Calculated properties

| compound | symmetry | system | functional | volume [Å³/atom] |
|---|---|---|---|---|
| CuH4WNTe4 | I-4 | - | r2SCAN+D3(BJ) | 21 |
| TaNb3P4 | P21/m | at 3 GPa | DFT-PBEsol | 16 |
| Ru3Ni3Ge2Si2 | Cm | - | DFT-PBEsol | 14 |
| Ag2CuInS4 | Ama2 | - | PET-OMat-S (machine-learned potential) | 22 |
| ZnIn4P4Se | R3m | +0.8% biaxial strain in the (0001) plane | DFT-PBEsol | 25 |
| Hg2Cd3Se3Te2 | Cm | - | DFT-r2SCAN | 32 |
| Y4Ir7Ge6 | Im-3m | - | vdW-DF3-opt1 | 17 |
| Ta3WS6 | R3 | +2.4% uniaxial strain along [11-20] | DFT-r2SCAN | 18 |
| C14H12F4At2N2 | P2_1/c | - | HSE06+D3 | 12 |
| PdIn | Pm-3m | -1.5% biaxial strain in the (111) plane | DFT-PBEsol | 17 |
| MnFe6Ge6 | P6/mmm | -2% uniaxial strain along [11-20] | SevenNet-l3i5 (machine-learned potential) | 13 |
| Li2ScGaSe2Te2 | P1 | - | PET-OMAD-S (machine-learned potential) | 26 |
| Na2GaI3 | C2/c | - | DFT-HSE06 | 35 |
| LiLuO2 | I4_1/amd | +0.75% biaxial strain in the (110) plane | PET-OMat-S (machine-learned potential) | 12 |
| Zr5Ni4Al | P4/m | - | DFT-PBEsol | 17 |
| MnCoZn2 | I4/mmm | at 3 GPa | vdW-DF | 13 |
| CSe2 | Pna2_1 | - | DFT (LDA) | 26 |
| ZrPdSi | P-62m | - | DFT-PBEsol | 16 |
| Gd4NiIn6Ga6 | Im-3m | - | PBE+U | 22 |
| Pt2CoAl3 | P4/mmm | - | DFT-PBEsol | 13 |
| Hf5Bi4 | I4/m | -0.8% biaxial strain in the (001) plane | DFT-HSE06 | 26 |
| Sn3Ge3Se5Te | P3m1 | - | SCAN+rVV10 | 26 |
| Na2La2NCl5 | I4/mmm | - | rev-vdW-DF2 | 27 |
| Mo5Cr | C2/m | -0.5% uniaxial strain along [010] | DFT-r2SCAN | 15 |